Computed values

At the r2SCAN on r2SCAN+rVV10 geometries level, a surface O atom (bonded to H and Si, and to Hf of the adsorbate; 0.1 Å above the adsorbate-free surface's top heavy atom) beside the adsorbed product of the step Si-O-H* + HfCl4 → Si-O-HfCl3* + HCl (earlier: SiCl4 binds at O-H and loses Cl as HCl, then H2O replaces the grafted group's Cl with OH, releasing HCl (three times)) on (101)-oriented α-cristobalite SiO$_2$ with a single-silanol surface concentration of 4.9 × 10¹⁴ cm⁻² (adsorbed at a surface density of 0.61 × 10¹⁴ per cm²) (remark: the product may have lower forms) shows an initial-state Bader charge of O (no core hole) of -1.48 e and an O Bader charge (core-hole state, incl. hole charge) of -1.05 e.

According to PBEsol on r2SCAN+rVV10 geometries, a freestanding Hf$_{0.5}$Zr$_{0.5}$O$_2$ membrane with (101) faces and 6 cation layers, derived from the tetragonal P42/nmc polymorph (indexed on a 3.6 × 3.6 × 5.2 Å cell, Hf and Zr in alternate planes, bare, doped with 1 Sr for Hf and 1 O vacancy per 45 Å² cell, dopants in the middle layers) (remark: not checked against measurements; the doped film is only metastable) has a dissolution energy of rocksalt SrO with displaced host cations forming monoclinic HfO$_2$ of 1.130 eV per Sr and a vacuum-level step change abs(ΔE$_{vac}$(doped) − ΔE$_{vac}$(undoped)) of 0.12 eV.